First-principles data

At the DFT-HSE06 level, a neutral Mg antisite on the Hf site in HfZnMgO4 (#74) (28-atom cell, μ_i = μ_i(pure element)) (remark: doubtful: it includes the strain energy of another functional's geometry) shows a ΔE_f of 8.7 eV.
According to r2SCAN+D3(BJ), Lu substituting for Ca in CaV2O5 (P21/m) (1 in 4) (remark: doubtful: the result may have an error that comes from the set-up or the analysis) has a calculated widest band gap in the vicinity of the Fermi level of 0.773 eV.